DFT results

Formula	Functional	Remark	Upper-limit estimate of log10(k∞ / s⁻¹) at T = 200 °C	Upper-limit estimate of log10(k∞ / s⁻¹) at T = 300 °C	Upper-limit estimate of log10(k∞ / s⁻¹) at T = 400 °C
gas-phase reaction Sn(allyl)Cl3 → SnCl3 + allyl	a collision-limit estimate on r²SCAN-D4//PBE0-D3(BJ)	not checked against measurements	-1.8	1.8	4.3